Calculated properties

At the PET-OMAD-S (machine-learned potential) level, a (11-20)-oriented surface of ordered InP0.5Sb0.5 in R3m, #160 (6.6 Å film) shows a γ_surf of 0.49 J/m². According to PET-OMat-S (machine-learned potential), a (001)-oriented surface of tetragonal scheelite bismuth orthovanadate (5.8 Å film) has a γ_surf of 0.29 J/m². According to PBE, the (010) surface of Ta2O5 in Pmmn (19.5 Å film) has a γ_surf of 0.68 J/m². At the PBEsol level, the (101) surface of LaMn2Ge2 in I4/mmm (3.8 Å film) shows a γ_surf of 1.69 J/m². According to PET-MAD-S 1.6 (machine-learned potential), the (001) surface of La3SiI5 in P-1 (9.1 Å film) has a γ_surf of 0.10 J/m². According to r2SCAN, a (110)-oriented surface of PbBi in P4/mmm, #123 (12.5 Å film) has a γ_surf of 0.34 J/m². According to PBE, the (110) surface of C49 HfSi2 in Cmcm (7.1 Å film) has a γ_surf of 1.88 J/m². At the PET-MAD-S 1.6 (machine-learned potential) level, a (010)-oriented surface of In2AlAs3 in Imm2, #44 (18.9 Å film) shows a γ_surf of 0.60 J/m².